DFT results

Q: What does DFT (r2SCAN) give for orthorhombic C1 Sn1 Th3 in Cmcm, #63?
A: The R at λ = 450 nm is 50 %, the R at λ = 550 nm is 55 %, the R at λ = 633 nm is 58 % and the R at λ = 650 nm is 58 %.

Task: estimate the DFT (r2SCAN) result for LaZrCu2 in P4/mmm.
Answer: R at λ = 450 nm 42 %, R at λ = 550 nm 50 %, R at λ = 633 nm 53 % and R at λ = 650 nm 53 %

Q: What does DFT (r2SCAN) give for trigonal Al2 Au2 Mg1 Y1 in P-3m1, #164?
A: The R at λ = 450 nm is 48 %, the R at λ = 550 nm is 40 %, the R at λ = 633 nm is 56 % and the R at λ = 650 nm is 60 %.

Task: estimate the DFT (r2SCAN) result for trigonal ordered Hf0.5Ti1.5C in P-3m1, #164.
Answer: R at λ = 450 nm 40 %, R at λ = 550 nm 36 %, R at λ = 633 nm 41 % and R at λ = 650 nm 43 %